crystal, case, method, remark, result
the gas-phase ion-pair formation e⁻ + Si(iBu)F2 → Si(iBu)F⁺ + F⁻ + e⁻, -, r2SCAN-D4//ωB97X-D3(BJ), not checked against measurements, thermochemical threshold energy at 0 K 10.03 eV
am-InGaZnO4, "O atom (bonded to 2 In and 1 Ga; 3.62 Å from the defect) at an O vacancy holding one H (charge +1; as H on metal; the missing O was bonded to 2 In and 1 Zn; nearest metals In at 2.0 Å, In at 2.2 Å, Zn at 2.6 Å, Ga at 3.4 Å and Ga at 3.6 Å)", LAK on r2SCAN geometries, such values missed their lab check; a learned potential made the glass; includes a lasting rearrangement of the glass, quadrupole coupling C_Q of ¹⁷O 5.64 MHz
gas-phase dissociative electron attachment e⁻ + AlH2(tBu) → AlH2 + tBu⁻, -, CCSD(T)//ωB97X-D3(BJ), not checked against measurements, thermochemical threshold energy at 0 K 2.96 eV
12.5 cat.% Y + 6.25 cat.% Ge co-doped tetragonal HfO2 (P42/nmc) with compensating O vacancies on 3.12% of O sites, "fully relaxed Hf26Y4Ge2O62 supercell, one special quasi-random structure", PBEsol, "not checked against measurements; the tetragonal cell is distorted, and is tetragonal only on average", shortest edge of the pseudocubic cell 5.076 Å; middle edge of the pseudocubic cell 5.105 Å; longest edge of the pseudocubic cell 5.119 Å
amorphous In-Ga-O with In:Ga = 1:2, "108 O atoms, pristine, quenched model 1", r2SCAN with semicore states, such values missed their lab check; a learned potential made the glass, mean size of the quadrupole coupling C_Q of ¹⁷O (over all) 4.33 MHz; mean size of the quadrupole coupling C_Q of ¹⁷O (over the 76 bonded to 3 metals) 5.08 MHz; mean size of the quadrupole coupling C_Q of ¹⁷O (over the 32 bonded to 4 metals) 2.55 MHz
TiN(100) (clean surface), "reaction AlHMe2 → C2H6Al* + H* (by C-H scission, on the surface's metal atoms; AlHMe2 = hydridodimethylaluminium), in-plane cell area 1.16 nm²", r2SCAN+rVV10, not checked against measurements, reaction energy (from the separated reactants to the adsorbed products) -1.52 eV
H adlayer on the mixed Al/Ir-terminated IrAl(110) surface, slab cell with a surface area of 1.02 nm², rev-vdW-DF2, not checked against measurements, "mean formation energy per adsorbate (15.6 per nm², against H2(g)) -0.51 eV; mean formation energy per adsorbate (17.6 per nm², against H2(g)) -0.39 eV; mean formation energy per adsorbate (21.5 per nm², against H2(g)) -0.20 eV; mean formation energy per adsorbate (23.5 per nm², against H2(g)) -0.13 eV"
gas-phase dissociative ionization e⁻ + GaMe(NCO) → GaMe⁺ + NCO + 2 e⁻, -, CCSD(T)//ωB97X-D3(BJ), not checked against measurements, thermochemical threshold energy at 0 K 10.76 eV
otherwise H-covered Si(001)-(2×1) with SB steps (rebonded), "reaction Si2H6(g) → SiH3* + SiH3* (dissociative adsorption; SiH3 goes to the Si atom and SiH3 to the Ge atom) at two neighbouring rebonded atoms at a step's foot (bare Si and bare Ge), in-plane supercell area 4.73 nm²", rev-vdW-DF2//r2SCAN+rVV10, not checked against measurements, adsorption energy before reaction (negative if bound) -0.72 eV; reaction energy (from the separated reactants to the product) -2.46 eV
isolated neutral H–Hg atom pair, lowest-energy electronic state found, scalar-relativistic r2SCAN, -, highest occupied orbital energy (0.07 Å apart) -2.94 eV; highest occupied orbital energy (0.1 Å apart) -2.95 eV; highest occupied orbital energy (0.125 Å apart) -2.96 eV; highest occupied orbital energy (0.15 Å apart) -2.97 eV; highest occupied orbital energy (0.2 Å apart) -2.98 eV; highest occupied orbital energy (0.25 Å apart) -3.00 eV
SiO2 on Si(001) (model 2), "Si dangling bond (backed by three Si, a model of the Pb1 centre) near the interface, 1.1 Å into the Si from interface 2, total charge 0, reaction: Si-H → H in one of that atom's back bonds", RPBE, one path at one site in one model; the bonds that change differ from those named; an end point may not be fully relaxed; the path dips below its end; the same calculation in HSE06 missed its lab check, reaction energy (final less initial state) 1.41 eV
C in place of one N atom 2.4 Å below the N-terminated ε-TaN(10-11) surface, -, BEEF-vdW on rescaled rev-vdW-DF2 geometries, "the same calculation in rev-vdW-DF2 missed its lab check on pure metals; reference state: run without spin, though it may be magnetic", "segregation energy (from the like site 4.8 Å deep, negative if this site is favored) -0.11 eV"
amorphous Ga-Zn-O with Ga:Zn = 1:1, "O atom (bonded to 2 Ga and 2 Zn; to 2 Ga and 1 Zn without the defect; 2.59 Å from the defect) at an O vacancy holding one H (charge +1; as H on metal; the missing O was bonded to 2 Ga and 1 Zn; nearest metals Zn at 1.9 Å, Ga at 2.1 Å, Ga at 2.2 Å, Ga at 3.2 Å and Zn at 3.2 Å)", HSE06 on r2SCAN geometries, such values missed their lab check; a learned potential made the glass, quadrupole coupling C_Q of ¹⁷O 2.42 MHz
low-density amorphous SiO2 network, "one CO molecule, most favorable site in one cell, center to nearest glass atom 3.34 Å before insertion, shortest contact after insertion 3.10 Å for C–O", PBE0-D3(BJ) on r2SCAN+rVV10 geometries, not checked against measurements; the glass is a bond-switching model, "solution energy (from the free gas, negative if bound) -0.32 eV"
single O2 molecule in an interstitial position in amorphous 1:3 In-Zn oxide, "site by a void, relaxed structure for q = 0: triplet O2, r(O–Zn) = 2.30 Å at one end, no O–metal bond at the other", HSE06, "a learned potential made the glass; not checked against measurements, and a related check on crystals missed; one site in one model", effective correlation energy U 0.26 eV
w-Al0.67Sc0.33N:Gd with Gd at 16.7% of cation sites, "stress-free, single Al24Sc16Gd8N48 special quasirandom structure, lowest-barrier path found without constraints for polarization reversal in 48 formula units", r2SCAN, not checked against measurements, switching barrier 42.6 meV per formula unit